Simulation summary

| Crystal | Space group | System | Theory | Remark | Result |
|---|---|---|---|---|---|
| wurtzite zinc(II) oxide | - | complex of a S substitutional on O and a S substitutional on O, charge +1, spin 1/2, about Cs symmetry, nucleus: O with 4 Zn at 1.93 to 1.99 Å, 3.36 Å from the atom with the most spin, mean of 4 alike | hybrid DFT (HSE06) | this charge is never the stable one | principal component of A(¹⁷O) with the smallest absolute value 0.98 MHz; intermediate-magnitude principal value of the ¹⁷O hyperfine tensor 1.11 MHz; ¹⁷O HFC principal value Aii (greatest in magnitude) -5.16 MHz; core spin-polarisation contribution to A_iso(¹⁷O) 1.61 MHz |
| interstitial H near the interface of orthorhombic Hf0.5Zr0.5O2(100) on amorphous SiO2 | - | 6.4 Å into the amorphous SiO2 from interface 1, bonded to 1 O at charge +1, bonded to 1 Si at charge -1, Fermi level at the VBM of orthorhombic Hf0.5Zr0.5O2, against H2 molecules | HISS | one site in one model; not checked against measurements | E_f (q = +1) -3.13 eV |
| H atom in an interstitial position near the boundary between orthorhombic HfO2(100) and amorphous Al2O3 | - | 0.2 Å into the amorphous Al2O3 from interface 1, bonded to 1 O at charge +1, bonded to 2 Al at charge -1 | hybrid DFT (HSE06) | one site in one model; its depth differs with its charge; this method missed its lab check | defect charge transition energy (+1/-1) above the valence band edge of orthorhombic HfO2 4.02 eV; (+1/-1) defect level below EC of o-HfO2 2.01 eV; defect level (+1/-1) above EV of a-Al2O3 3.68 eV; (+1/-1) charge transition level below the CBM of amorphous Al2O3 1.76 eV |
| formation of [Co(C6H5N3)2(H2O)4]²⁺ from [Co(C6H5N3)(H2O)5]²⁺ and C6H5N3 in aqueous solution with release of H2O | - | ligand, in any protonation state: benzotriazole | r²SCAN-D4/SMD//B3LYP-D4 with no outer waters | the same calculation in ωB97M-V/SMD missed its lab check; the method's mean absolute error on like measurements is 10.1 log units | log10 of the association constant at 25 °C 1.9 |
| amorphous indium zinc oxide with an atomic In:Zn ratio of 1:3 | - | O atom (of those within 4 Å) whose 1s level changes most at an O vacancy (charge +2) | HSE06 ΔSCF on r²SCAN geometries | not checked against measurements; a learned potential made the glass; without the cell's charged background, about 0.2 eV higher per unit of positive charge; some sites include a lasting rearrangement of the glass | mean shift in O 1s core-electron binding energy (ΔCEBE) across 34 sites, measured from the oxygen average in the defect-free film 0.36 eV; O 1s core-level binding energy shift relative to the O average in the defect-free film (minimum over 34 sites) -0.62 eV; O 1s core-level shift (CLS) from the mean O 1s BE of the defect-free film, maximum across 34 sites 1.23 eV; average O 1s BE shift for the 8 sites with 2 In and 2 Zn nearest neighbors (vs. the O mean in the defect-free film) 0.32 eV; average O 1s BE shift for the 14 sites with 1 In and 3 Zn nearest neighbors (vs. the O mean in the defect-free film) 0.47 eV; avg. ΔBE(O 1s) (8 sites bonded to 4 Zn, vs. mean O BE of the defect-free film) 0.42 eV |
| an O vacancy with added H and F near the interface of monoclinic HfO2(001) on amorphous SiO2 | - | 0.2 Å into the monoclinic HfO2 from interface 1 | hybrid DFT (HSE06) | one site in one model | total spin magnetization in charge state -2 0.00 Bohr magnetons |
| amorphous In2O3 | - | In atom (with a share of the trapped electrons; neighbours O at 2.12, 2.13 and 2.14 Å; nearest metal In at 2.88 Å; 1.76 Å from the defect) at an O vacancy (charge 0; the missing O was bonded to 3 In; nearest metals In at 1.8 Å, In at 2.0 Å, In at 2.6 Å, In at 3.5 Å and In at 3.8 Å) | LAK ΔSCF on r²SCAN geometries | not checked against measurements; a learned potential made the glass; the structure isn't a minimum in HSE06 | In 3d core-level shift (CLS) from the mean In binding energy in the pristine film -0.20 eV |
| amorphous SiO2 with a surface Si-CH3 density of 4.1 nm⁻² | - | C atom (in a molecule with no bond to the surface; bonded to H and 2 C; one of 4 alike) of intact adsorbed benzotriazole, coverage 0.69 per nm² | r²SCAN ΔSCF on r²SCAN+rVV10 geometries | not checked against measurements; one small patch, and a learned potential made the glass | core-level C 1s binding-energy shift (relative to C bonded to H and 2 C in gaseous benzotriazole, a mean over 4 such atoms) -1.31 eV; initial-state part of the C 1s shift (relative to C bonded to H and 2 C in gaseous benzotriazole, a mean over 4 such atoms) -0.45 eV; final-state (screening) part of the C 1s shift (relative to C bonded to H and 2 C in gaseous benzotriazole, a mean over 4 such atoms) -0.86 eV |
| cubic rhodium aluminide | No. 221 | Cd substitutional on Al, rich limits set by the pure elements or spontaneous vacancies, ignoring other compounds | DFT (r2SCAN) | not checked against measurements | Cd impurity formation energy in the Rh-rich limit, referenced to bulk Cd -0.04 eV; Cd impurity formation energy in the Al-rich limit, referenced to bulk Cd 1.74 eV |
| N occupying a subsurface interstitial site under ferromagnetic Ni(111) | - | 2.1 N atoms/nm², most stable site up to 2.15 Å deep | RPBE on rescaled rev-vdW-DF2 geometries | the same calculation in rev-vdW-DF2 missed its lab check on pure metals | formation energy of absorbed N from gas-phase NH3 with 3/2 H2(g) as by-product (negative means exothermic) 1.69 eV; ΔE vs. N(ads) 0.73 eV |
| tungsten disulphide | - | knocked-on tungsten atom, 2H polytype, bonded to 6 S, 150-atom cell at 0 K, at r2SCAN+rVV10's lattice, kicked along [-1 0.5 0.5 0.29], 24° from pointing at a bonded neighbour, on a line that passes 1.0 Å from the S atom 2.2 Å ahead | r²SCAN molecular dynamics | - | peak kinetic energy of the most energetic secondary recoil for a primary recoil of 6.91 eV 1.4 eV; peak kinetic energy of the most energetic secondary recoil for a primary recoil of 11.9 eV 2.6 eV; peak kinetic energy of the most energetic secondary recoil for a primary recoil of 14.3 eV 3.2 eV; peak kinetic energy of the most energetic secondary recoil for a primary recoil of 17.2 eV 3.9 eV; peak kinetic energy of the most energetic secondary recoil for a primary recoil of 18.8 eV 4.3 eV; peak kinetic energy of the most energetic secondary recoil for a primary recoil of 20.6 eV 4.8 eV |
| 4H-silicon carbide | No. 186 | complex of an O substitutional on C and a Mg substitutional on Si, 4H polytype, charge -1, spin 1/2, on the hexagonal site of C and the quasi-cubic site of Si, about Cs symmetry, nucleus: O with 2 Si at 1.75 Å and 1 Mg at 2.05 Å, part of the defect, 2.59 Å from the atom with the most spin | PBEsol on HSE06 geometries | - | ¹⁷O Fermi contact term -53.5 MHz; A_dip(¹⁷O) (A∥ = A_iso + 2A_dip) -2.79 MHz; ¹⁷O NQCC -4.47 MHz; N↑ − N↓ in the atom's Voronoi cell 0.031 electrons |